Within TASK, CBrAs (R3m) ((0001) plane strained biaxially by -0.5%) is found to have a mean electron mass of 2.64 m_e.

Within vdW-DF-C09, NaTaO$_2$ (P6$_3$/mmc) is found to have a mean electron mass of 2.32 m_e.

AsN$_9$ (R-3) was studied in MVS, where its mean electron mass equals 7.11 m_e.

monoclinic AlNbO$_4$ (uniaxial strain ε = +0.75% along [010]) was studied in WC, where its mean electron mass equals 1.24 m_e.

Within r2SCAN+D3(BJ), C2H6Cl5TaSe (Cmc21) (remark: doubtful) is found to have a mean electron mass of 4.93 m_e.

3R-MoS$_2$ (+4.5% [11-20]/[0001] shear strain) was studied in r2SCAN+D3(BJ) (remark: doubtful), where its mean electron mass equals 0.67 m_e. In experiments on MoS2 (P63/mmc), the electron mass is 0.85 m_e (approximate, electron-doped surface layer, density of order 1e13 cm-2, ARPES).

Within r2SCAN+D3(BJ), C10H4Cl2N4Se4 (P21/c) (on the lattice of C10H4Cl2N4S4) is found to have a mean electron mass of 0.68 m_e.

C$_5$H$_3$Br$_2$N (Fmm2) was studied in rVV10 (remark: doubtful), where its mean electron mass equals 2.30 m_e.